Simulation summary

Mn3FeAl4 [P4/mmm] / r²SCAN / maximum local magnetic moment 3.15 μB / saturation magnetization 0.06 T / magnitude of the spin polarisation P at the Fermi energy 18 % / E(lowest non-FM order) − E(FM) -38 meV per magnetic atom
Mg3NiSb [R3m] / r²SCAN+rVV10 (remark: the magnetic order is undecided) / maximum local magnetic moment 0.44 μB / magnitude of the spin polarisation P at the Fermi energy 10 %
triclinic C1 Cu1 Nb1 O5 [#2] / r²SCAN+rVV10 (remark: the magnetic order is undecided) / maximum local magnetic moment 0.70 μB / saturation magnetization 0.00 T / E(lowest non-FM order) − E(FM) -36 meV per magnetic atom
cubic Fe-Co compound Fe5Co3 [#229] / r²SCAN / maximum local magnetic moment 2.96 μB / saturation magnetization 2.43 T / magnitude of the spin polarisation P at the Fermi energy 9 % / E(lowest non-FM order) − E(FM) 219 meV per magnetic atom